Formula, Symmetry, Case, Method, Remark, Result
InGa2N3, Cc, -, r²SCAN, signs depend on the cell's orientation, ions' part of the Pockels coefficient (r33) -1.30 pm/V; ions' part of the Pockels coefficient (r11) 0.99 pm/V; ions' part of the Pockels coefficient (r62) -0.94 pm/V; ions' part of the Pockels coefficient (r21) -0.92 pm/V; ions' part of the Pockels coefficient (r13) 0.67 pm/V; ions' part of the Pockels coefficient (r51) 0.64 pm/V
perovskite CuSeO3, Pnma, -, r²SCAN, -, vibrational free energy (50 K) 65 meV/atom; vibrational free energy (100 K) 63 meV/atom; vibrational free energy (200 K) 53 meV/atom; vibrational free energy (298 K) 35 meV/atom; vibrational free energy (600 K) -55 meV/atom; vibrational free energy (1000 K) -231 meV/atom
BaCuF5, Immm, -, r²SCAN, -, "rms displacement at 298 K (Ba, a) 0.108 Å; rms displacement at 298 K (Ba, b) 0.092 Å; rms displacement at 298 K (Ba, c) 0.123 Å; rms displacement at 298 K (Cu, a) 0.096 Å; rms displacement at 298 K (Cu, b) 0.091 Å; rms displacement at 298 K (Cu, c) 0.109 Å"
NaInS2, R-3m, -, r²SCAN, -, nearest neighbours (In–S) 2.65 Å; nearest neighbours (Na–S) 2.88 Å
ZrCoP, Pnma, hole transport, r2SCAN+SOC, "The undoped crystal's own electrons and holes change the coefficient by 10 μV/K or more up to 10²¹ per cm³ at 300 K, up to 10²¹ at 600 K and up to 10²¹ at 900 K, and the second set's often at heavier doping and lower temperature too. Those values, of which some even have their sign reversed, hang on the overlap, and on giving electrons and holes the same relaxation time. r2SCAN can close a real gap. HSE06 gives these bands no gap", Seebeck coefficient at 900 K (doping 1e+18 per cm³) -29 μV/K; Seebeck coefficient at 900 K (doping 1e+19 per cm³) -29 μV/K; Seebeck coefficient at 900 K (doping 1e+20 per cm³) -25 μV/K; Seebeck coefficient at 900 K (doping 1e+21 per cm³) 13 μV/K
AgCuIn2S4, I-42m, -, HSE06+SOC, -, undoped carriers of each sign (600 K) 6.5e+14 per cm³; undoped carriers of each sign (900 K) 4.7e+16 per cm³
MgPtO3, R3c, electrons in the conduction band, r2SCAN+SOC, "The undoped crystal's own electrons and holes change the coefficient by 10 μV/K or more up to 10¹⁸ per cm³ at 900 K, and the second set's often at heavier doping and lower temperature too. Those values hang on the gap, and on giving electrons and holes the same relaxation time. r2SCAN usually makes a gap too narrow. HSE06 gives these bands a gap of 2.71 eV", Seebeck coefficient at 300 K (doping 1e+18 per cm³) -717 μV/K; Seebeck coefficient at 300 K (doping 1e+19 per cm³) -519 μV/K; Seebeck coefficient at 300 K (doping 1e+20 per cm³) -323 μV/K; Seebeck coefficient at 300 K (doping 1e+21 per cm³) -142 μV/K
BeIn2Se4, I-42m, temperature: 600 K, r2SCAN+rVV10, -, frequency below which heat is carried (50%) 35 cm-1; frequency below which heat is carried (90%) 66 cm-1
half-Heusler HfRhSb, F-43m, -, r²SCAN, -, strongest infrared line 202 cm-1; strongest infrared line's intensity 768 km/mol; total infrared intensity 848 km/mol; highest polar longitudinal frequency 236 cm-1
Cu3NbSe2S2, Cmm2, electrons in the conduction band, r2SCAN+SOC, -, Seebeck coefficient at 600 K (doping 1e+18 per cm³) -701 μV/K; Seebeck coefficient at 600 K (doping 1e+19 per cm³) -503 μV/K; Seebeck coefficient at 600 K (doping 1e+20 per cm³) -306 μV/K; Seebeck coefficient at 600 K (doping 1e+21 per cm³) -125 μV/K
Ba2MnAs2, Ibam, at 600 K, r2SCAN+rVV10, -, median free path (heat carriers) 12 nm; median speed (heat carriers) 1.8 km/s; median lifetime (heat carriers) 5.3 ps
Be2(BO3)F, R-3c, -, r²SCAN, -, formation energy -3.01 eV per atom